With ωB97X-D3(BJ), we obtain for the gas-phase abstraction pathway from Ga(CH3)3 + Cl to Ga(CH2)(CH3)2 + HCl a Hirshfeld charge q(Ga) in the first product of 0.49 e, a Cl-H distance (new bond, second product) of 1.28 Å, a Mayer bond order (MBO) of the newly formed Cl–H bond in the second product of 0.99 and a Hirshfeld charge of the chlorine atom in the second product of -0.13 e.

With ωB97X-D3(BJ), we obtain for the bimolecular gas-phase abstraction step CH3 + GaF3 → CH3F + GaF2 a Hirshfeld charge q(Ga) in the first product of 0.60 e, a C-F distance (new bond, second product) of 1.39 Å, a Mayer bond order (MBO) of the newly formed C–F bond in the second product of 0.86 and a Hirshfeld charge of the carbon atom in the second product of -0.01 e.

With ωB97X-D3(BJ), we obtain for the gas-phase abstraction Ga(C2H5)3 + H → Ga(C2H4)(C2H5)2 + H2 a Hirshfeld charge q(Ga) in the first product of 0.42 e, a newly formed H–H bond length in the second product of 0.76 Å and a second-product Mayer bond order for the new H-H bond of 1.00.